r2SCAN+D3(BJ)-ATM run on C4H20Cl6Ir2O6 [P-1] (remark: doubtful) finished: average electron effective mass = 4.01 m₀